DFT results

## MgZrTa in Cmme
r2SCAN results
permittivity at 633 nm (ε1): -11
permittivity at 633 nm (ε2): 21

## LaCu<sub>3</sub>Ga<sub>2</sub> in Cmmm
r2SCAN results
width of hyperbolic range: 0.00 eV
mean interband ε2 from 800 to 2500 nm: 29

## ScIrGa in P-62m
r2SCAN results
states at the Fermi level: 0.59 per eV per atom

## La<sub>2</sub>VIr<sub>4</sub>Si<sub>3</sub> in P-4m2
r2SCAN results
field gradient Vzz (La): 5.69 ×10²¹ V/m²
field gradient's asymmetry (La): 0.77
quadrupole coupling size (La): 28.3 MHz
highest NQR line (La): 5.69 MHz
field gradient Vzz (V): 0.91 ×10²¹ V/m²
field gradient's asymmetry (V): 0.52